Computed values

At the optB86b-vdW level, CrB-type SrSi shows a net magnetic moment of 0.0 μB/atom.
According to r²SCAN, η2-AlCu (10-1) has a work function of 4.4 eV.
At the r2SCAN+U level, rhombohedral ordered Ga0.5Al1.5O3 [R3] shows a shear modulus of 146 GPa and a Young's modulus of 367 GPa.
At the strained cells' stresses (r2SCAN+rVV10) level, rhombohedral Sr2PBr [R-3m] shows a longitudinal modulus, as AMSET was given it of 64 GPa.
According to r²SCAN, Bi3Se2S2 [C2/m] has a root-mean-square Fermi velocity of 5.17 10⁵ m/s, a plasma frequency along a of 2.04 eV, a plasma frequency along b of 4.35 eV and a plasma frequency along c of 1.61 eV.
At the G0W0 from r2SCAN level, B20 RuGe [P213] shows a complexity factor of the holes by G0W0 of 2.4, a hole mass by G0W0, in the lightest direction of 2.35 mₑ, a hole mass by G0W0, in the heaviest direction of 2.35 mₑ, an assured complexity factor of the holes by G0W0 of 2.4 and an assured density-of-states mass of the holes by G0W0 of 4.25 mₑ.
At the r²SCAN level, monoclinic Zr8O3N [C2/m] shows a formation energy of -1.8 eV/atom.
According to r2SCAN+rVV10, monoclinic ordered MgPbAs0.5P1.5 [C2] has a net magnetic moment of 0.0 μB/atom.
According to HSE, Ca4Al6O12S [I-43m] has a calculated band gap of 5.0 eV.
At the r2SCAN+rVV10 level, tetragonal SnIn2Se [I-42d] shows a free path beyond which half of the heat is carried at 300 K by the Boltzmann equation in r2SCAN of 88.5 nm, a share of the heat-carrying phonons' scattering that is by four-phonon collisions at 300 K by the Boltzmann equation in r2SCAN of 20.0 % and a rise in the lattice thermal conductivity in r2SCAN with dispersion forces at 300 K with one isotope of each element of 0.54 %.
According to HSE06 with spin-orbit coupling where it matters, at 300 K, tetragonal InZn2AgS4 [I-42m] has a density-of-states mass of the electrons in HSE06 of 0.19 mₑ.
At the r²SCAN level, tetragonal Ti4ScN4 [I4/m] shows a formation energy of -1.8 eV/atom.
According to Boltzmann equation in r2SCAN, with Ca's mass set to 87.6, Ca3(BO3)P [P63/mmc] (temperature: 300, mass of: Ca, mass: 87.6) has a share of the lattice thermal conductivity that is tunnelling between modes at 300 K by the Boltzmann equation in r2SCAN, with one element's mass changed of 8.00 %, a share of the heat-carrying phonons' scattering that is by four-phonon collisions at 300 K by the Boltzmann equation in r2SCAN, with one element's mass changed of 7.4 %, a free path beyond which half of the heat is carried at 300 K by the Boltzmann equation in r2SCAN, with one element's mass changed of 28.0 nm, a lattice thermal conductivity along a at 300 K by the Boltzmann equation in r2SCAN, with one element's mass changed of 2.45 W/(m K), a lattice thermal conductivity along b at 300 K by the Boltzmann equation in r2SCAN, with one element's mass changed of 2.45 W/(m K) and a lattice thermal conductivity along c at 300 K by the Boltzmann equation in r2SCAN, with one element's mass changed of 3.03 W/(m K).
At the G0W0 from HSE06 with spin-orbit coupling level, SrTa2N3 [P63/mcm] shows a margin of the class by G0W0 of 0.81 eV.
At the HSE level, tetragonal AlCu2BSe4 [I-4] (temperature: 300) shows a lattice thermal conductivity in its best direction at 300 K by the Boltzmann equation in HSE06 of 4.78 W/(m K), a mean lattice thermal conductivity with one isotope of each element at 300 K by the Boltzmann equation in HSE06 of 4.45 W/(m K), a share of the heat-carrying phonons' scattering that is by four-phonon collisions at 300 K by the Boltzmann equation in HSE06 of 9.0 %, a free path beyond which half of the heat is carried at 300 K by the Boltzmann equation in HSE06 of 104.4 nm, a lattice thermal conductivity along a at 300 K by the Boltzmann equation in HSE06 of 4.20 W/(m K) and a lattice thermal conductivity along b at 300 K by the Boltzmann equation in HSE06 of 4.20 W/(m K).
At the Boltzmann equation in r2SCAN+rVV10 level, rhombohedral SiTe [R-3m] (temperature: 300) (remark: without scattering by electrons; metallic, and in good metals electrons carry most of the heat; the lattice part leaves out scattering by electrons, so may be too high) shows a mean lattice thermal conductivity at 300 K by the Boltzmann equation in r2SCAN of 4.05 W/(m K), a lattice thermal conductivity in its worst direction at 300 K by the Boltzmann equation in r2SCAN of 1.05 W/(m K) and a ratio of the lattice thermal conductivity in r2SCAN with dispersion forces at 300 K in the best direction to that in the worst of 5.3.